DFT results

ordered YTe$_{0.25}$Se$_{0.5}$S$_{0.25}$ (P2/m) by DFT (r2SCAN) => Y 4d orbital occupancy per atom 2.2, Te 5s orbital occupancy per atom 1.6, band center ε_5s − E$_{F}$ of occupied Te states -12.99 eV, Te 5p orbital occupancy per atom 4.5, band center ε_5p − E$_{F}$ of occupied Te states -4.55 eV, Se 4p orbital occupancy per atom 4.6
BaCu(TeO3)2 (C2/c) by r2SCAN+U => Te 5p orbital occupancy per atom 2.0, tellurium 5p band centre (filled states only, valence band top at zero) -4.01 eV, O 2p orbital occupancy per atom 5.1, oxygen 2p band centre (filled states only, valence band top at zero) -2.39 eV
ordered LiSr$_{0.5}$Ca$_{0.5}$Cl$_{3}$ (R3) by r2SCAN+rVV10 => Cl 3p orbital occupancy per atom 5.8, chlorine 3p band centre (filled states only, valence band top at zero) -1.11 eV
Rh4Sn3Bi (Pm) by DFT (r2SCAN) => Rh 4d orbital occupancy per atom 8.5, band center ε_4d − E$_{F}$ of occupied Rh states -2.38 eV, Sn 5s orbital occupancy per atom 1.4, band center ε_5s − E$_{F}$ of occupied Sn states -7.64 eV, Sn 5p orbital occupancy per atom 2.4, band center ε_5p − E$_{F}$ of occupied Sn states -3.26 eV
EuAsO$_{2}$I (P2$_{1}$/m) by DFT (r2SCAN) => Eu 5d orbital occupancy per atom 0.9, europium 5d band centre (filled states only, valence band top at zero) -5.08 eV, Eu 4f orbital occupancy per atom 6.9, europium 4f band centre (filled states only, valence band top at zero) -0.14 eV, As 4s orbital occupancy per atom 1.4, arsenic 4s band centre (filled states only, valence band top at zero) -10.32 eV
C$_{2}$H$_{6}$Cd (P2$_{1}$/c) by r2SCAN+rVV10 => Cd 4d orbital occupancy per atom 9.9, cadmium 4d band centre (filled states only, valence band top at zero) -7.04 eV, C 2p orbital occupancy per atom 3.8, carbon 2p band centre (filled states only, valence band top at zero) -3.21 eV, H 1s orbital occupancy per atom 0.7, hydrogen 1s band centre (filled states only, valence band top at zero) -5.62 eV
Ba$_{3}$Au$_{2}$Ga$_{2}$ (Immm) by DFT (r2SCAN) => Ba 5p orbital occupancy per atom 6.0, band center ε_5p − E$_{F}$ of occupied Ba states -14.18 eV, Au 5d orbital occupancy per atom 9.8, band center ε_5d − E$_{F}$ of occupied Au states -4.66 eV, Ga 4s orbital occupancy per atom 1.5, band center ε_4s − E$_{F}$ of occupied Ga states -6.03 eV
CaIr$_{4}$In$_{2}$Sn$_{4}$ (I$\bar{4}$2m) by DFT (r2SCAN) => Sn 5s orbital occupancy per atom 1.4, band center ε_5s − E$_{F}$ of occupied Sn states -7.51 eV, Sn 5p orbital occupancy per atom 2.6, band center ε_5p − E$_{F}$ of occupied Sn states -3.20 eV
C$_{10}$H$_{18}$CoN$_{2}$O$_{8}$ (P2$_{1}$/c) by r2SCAN+rVV10 => N 2p orbital occupancy per atom 2.9, nitrogen 2p band centre (filled states only, valence band top at zero) -5.89 eV, H 1s orbital occupancy per atom 0.6, hydrogen 1s band centre (filled states only, valence band top at zero) -6.99 eV, Co 3d orbital occupancy per atom 7.2, cobalt 3d band centre (filled states only, valence band top at zero) -1.81 eV
Na3PaTi2Te6 (C2/m) by r2SCAN+rVV10 => Pa 6d orbital occupancy per atom 2.8, Pa 5f orbital occupancy per atom 1.8, band center ε_5f − E$_{F}$ of occupied Pa states -1.44 eV, Ti 3d orbital occupancy per atom 2.8, band center ε_3d − E$_{F}$ of occupied Ti states -1.70 eV, Te 5s orbital occupancy per atom 1.7
NdAl3(BO3)4 (C2/c) by DFT (r2SCAN) => O 2p orbital occupancy per atom 5.0, oxygen 2p band centre (filled states only, valence band top at zero) -3.02 eV
LaAlGe (P6$_{3}$/mmc) by DFT (r2SCAN) => La 5d orbital occupancy per atom 2.3, band center ε_5d − E$_{F}$ of occupied La states -2.17 eV, La 4f orbital occupancy per atom 0.1, band center ε_4f − E$_{F}$ of occupied La states -1.94 eV, Al 3p orbital occupancy per atom 2.0, band center ε_3p − E$_{F}$ of occupied Al states -3.58 eV
SrMgZn$_{2}$Al$_{2}$ (P$\bar{3}$m1) by DFT (r2SCAN) => Zn 3d orbital occupancy per atom 10, band center ε_3d − E$_{F}$ of occupied Zn states -7.65 eV, Al 3p orbital occupancy per atom 3.3, band center ε_3p − E$_{F}$ of occupied Al states -2.46 eV
ZrPt$_{4}$ (Imma) by DFT (r2SCAN) => Zr 4d orbital occupancy per atom 2.9, band center ε_4d − E$_{F}$ of occupied Zr states -3.66 eV, Pt 5d orbital occupancy per atom 8.9, band center ε_5d − E$_{F}$ of occupied Pt states -3.60 eV
Cs$_{3}$Sr$_{2}$PaTe$_{6}$ (C2/m) by r2SCAN+rVV10 => Cs 5p orbital occupancy per atom 6.0, cesium 5p band centre (filled states only, valence band top at zero) -8.15 eV, Pa 6d orbital occupancy per atom 2.8, Pa 5f orbital occupancy per atom 1.7, protactinium 5f band centre (filled states only, valence band top at zero) -0.49 eV, Te 5s orbital occupancy per atom 1.8
LaPd$_{5}$P (P4/mmm) by DFT (r2SCAN) => La 5d orbital occupancy per atom 2.2, band center ε_5d − E$_{F}$ of occupied La states -3.39 eV, La 4f orbital occupancy per atom 0.2, band center ε_4f − E$_{F}$ of occupied La states -3.04 eV, Pd 4d orbital occupancy per atom 9.2, band center ε_4d − E$_{F}$ of occupied Pd states -3.42 eV
ordered Cs$_{0.5}$Li$_{0.5}$FeCl$_{3}$ (P1) by r2SCAN+U+rVV10 => Cs 5p orbital occupancy per atom 6.0, cesium 5p band centre (filled states only, valence band top at zero) -7.01 eV, Fe 3d orbital occupancy per atom 6.2, iron 3d band centre (filled states only, valence band top at zero) -3.59 eV, Cl 3p orbital occupancy per atom 5.7, chlorine 3p band centre (filled states only, valence band top at zero) -2.53 eV
TlSb$_{3}$S$_{5}$ (P2$_{1}$/c) by r2SCAN+rVV10 => S 3p orbital occupancy per atom 4.6, sulfur 3p band centre (filled states only, valence band top at zero) -2.39 eV
HPOF$_{2}$ (Pbca) by r2SCAN+rVV10 => H 1s orbital occupancy per atom 1.0, hydrogen 1s band centre (filled states only, valence band top at zero) -3.92 eV, P 3p orbital occupancy per atom 1.4, phosphorus 3p band centre (filled states only, valence band top at zero) -5.03 eV, O 2p orbital occupancy per atom 5.0, oxygen 2p band centre (filled states only, valence band top at zero) -1.19 eV
TbAl4 (Imma) by DFT (r2SCAN) => Tb 5d orbital occupancy per atom 2.6, band center ε_5d − E$_{F}$ of occupied Tb states -2.51 eV, Al 3p orbital occupancy per atom 2.1, band center ε_3p − E$_{F}$ of occupied Al states -3.62 eV
FrCuFeF$_{6}$ (P1) by r2SCAN+U => Cu 3d orbital occupancy per atom 9.1, copper 3d band centre (filled states only, valence band top at zero) -2.09 eV, Fe 3d orbital occupancy per atom 5.5, iron 3d band centre (filled states only, valence band top at zero) -6.88 eV, F 2p orbital occupancy per atom 5.7, fluorine 2p band centre (filled states only, valence band top at zero) -4.23 eV
SrSnB$_{2}$S$_{6}$ (R$\bar{3}$) by DFT (r2SCAN) => Sn 5s orbital occupancy per atom 1.2, tin 5s band centre (filled states only, valence band top at zero) -7.77 eV, Sn 5p orbital occupancy per atom 1.9, B 2p orbital occupancy per atom 2.3, S 3p orbital occupancy per atom 4.6, sulfur 3p band centre (filled states only, valence band top at zero) -2.25 eV
RhZnIn (P$\bar{6}$2m) by DFT (r2SCAN) => In 5p orbital occupancy per atom 2.2, band center ε_5p − E$_{F}$ of occupied In states -3.73 eV
Zn$_{7}$Sb$_{2}$O$_{12}$ (C2/c) by DFT (r2SCAN) => Zn 3d orbital occupancy per atom 9.9, zinc 3d band centre (filled states only, valence band top at zero) -4.73 eV, Sb 5s orbital occupancy per atom 0.7, antimony 5s band centre (filled states only, valence band top at zero) -8.97 eV, Sb 5p orbital occupancy per atom 1.1, antimony 5p band centre (filled states only, valence band top at zero) -5.68 eV